Simulation summary

DFT-r2SCAN gives O<sub>24</sub>Sb<sub>15</sub>Sc (space group #6) a theoretical bandgap of 2.68 eV.
DFT-r2SCAN predicts that DyZrPd6 (space group Fm-3m) (remark: 4f levels left out) has a theoretical bandgap of 0.00 eV.
DFT-r2SCAN gives Nb<sub>2</sub>RuTa<sub>3</sub> (space group #74) an elastic shear modulus of 65 GPa and a Young's modulus of elasticity of 178 GPa.
r²SCAN+rVV10 gives Ca<sub>2</sub>IrO<sub>5</sub> (space group #62) a density ρ of 5.94 g/cm3, a decomposition energy ΔE<sub>d</sub> (compound minus competing phases) of 61 meV/atom and an atomization energy per atom of 5.36 eV atom⁻¹.